Calculated properties

Q: What does TPSS give for Mg2AgAlS4 (space group Aem2) (remark: doubtful: it includes the strain energy of another functional's geometry)?
A: The energy relative to the I-42m order is 28.27 meV/atom.

Task: estimate the r²SCAN+D3(BJ) result for tetragonal Ba4AsTe2Br (space group I4/mmm, No. 139).
Answer: computed band gap 1.1 eV

Q: What does PBEsol give for monoclinic ordered Mo0.5W0.5Pt2 (space group C2/m, No. 12) (under biaxial strain of +0.8% in the (100) plane)?
A: The volume is 15 Å³/atom.

Q: What does r²SCAN give for cubic InCr (space group Fd-3m, No. 227)?
A: The density is 7.249 g/cm³, the mean distance to the nearest neighbour is 2.917 Å, the lattice constant a is 6.736 Å and the mean distance from the In site to its 8 nearest neighbours is 2.917 Å.

Task: estimate the SCAN result for W6Si3C2N (space group P2) (+1% biaxial strain in the (001) plane).
Answer: computed band gap 0.0 eV

Task: estimate the MACE-MPA-0 (machine-learned potential) result for monoclinic SnCdAsSb (space group Cc, No. 9) (-2% [001] uniaxial strain).
Answer: energy relative to the unstrained cell 1.337 meV/atom and uniaxial stress, positive in tension -0.663 GPa

Q: What does CHGNet 0.3.0 (machine-learned potential) give for CoIn2SiO6 (space group R3)?
A: The elastic constant C44 is 32.67 GPa, the Poisson's ratio (Hill average) is 0.330, the longitudinal speed of sound in a polycrystal is 5.048 km/s, the transverse speed of sound in a polycrystal is 2.545 km/s and the elastic Debye temperature is 382.2 K.

Q: What does r²SCAN+rVV10 give for ScCoBC (space group Pmc21)?
A: The density of states within about 0.4 eV of the Fermi level is 0.565 states/eV per atom.

Task: estimate the vdW-DF2 result for tetragonal TiHf4BN4 (space group I4/m, No. 87).
Answer: volume 12 Å³/atom

Q: What does HSE03 give for triclinic C14H14N4Se6 (space group P-1, No. 2)?
A: The computed band gap is 0.0 eV.

Q: What does CAM-B3LYP+SOC give for hexagonal LuCsTe2 (space group P63/mmc, No. 194)?
A: The volume is 39 Å³/atom.

Task: estimate the r²SCAN result for triclinic Sr4As2ClBr (space group P-1, No. 2).
Answer: electron effective mass 0.40 m_e

Task: estimate the PBEsol result for rhombohedral AlB3Sb4 (space group R3m, No. 160).
Answer: density of states within about 0.2 eV of the Fermi level 0.150 states/eV per atom

Task: estimate the PBEsol result for BAl3N2P2 (space group P3m1).
Answer: volume 14 Å³/atom

Task: estimate the BEEF-vdW result for tetragonal Fe2Sr2OSe2F2 (space group I4/mmm, No. 139) (nonmagnetic calculation) (remark: doubtful: it includes the strain energy of another functional's geometry).
Answer: energy relative to the ferromagnetic start 942.5 meV per Fe atom

Task: estimate the HSE06+D3 result for monoclinic C2H6Hg (space group P21/c, No. 14) (pressurized to 1 GPa) (remark: doubtful).
Answer: hole mass (harmonic mean over directions) 2.681 m_e